BaHBr (space group #129)
functional: r2SCAN+rVV10
averaged Ba self-IFC: 78 N/m
averaged H self-IFC: 37 N/m
averaged Br self-IFC: 43 N/m